DFT results

At the RPBE against the same mixture relaxed again level, Hf15AcLaSr15O48 in P1, triclinic (compare: mixture) shows an energy in RPBE above the mixture of its competing phases of 14 meV per atom.

At the RPBE against the same mixture relaxed again level, Al2ZrGe in I4/mmm, tetragonal (compare: mixture) shows an energy in RPBE above the mixture of its competing phases of 28 meV per atom.

According to RPBE against the same mixture relaxed again, ZnHfO3 in R-3c (compare: mixture) has an energy in RPBE above the mixture of its competing phases of 66 meV per atom.

According to RPBE against the same mixture relaxed again, PtCaSiO5 in P-1, triclinic (compare: mixture) has an energy in RPBE above the mixture of its competing phases of 62 meV per atom.

According to RPBE against the same mixture relaxed again, Ca6Zn2As2Se5 in R-3m (compare: mixture) has an energy in RPBE above the mixture of its competing phases of 1 meV per atom.

At the RPBE against the same mixture relaxed again level, Rh9Cu6NaO18 in P31m, trigonal (compare: mixture) shows an energy in RPBE above the mixture of its competing phases of -2 meV per atom.

According to RPBE against the same mixture relaxed again, IrOsVMg in F-43m, cubic (compare: mixture) has an energy in RPBE above the mixture of its competing phases of 53 meV per atom.

At the RPBE against the same mixture relaxed again level, InAuTe2 in I-42d, tetragonal (compare: mixture) shows an energy in RPBE above the mixture of its competing phases of -14 meV per atom.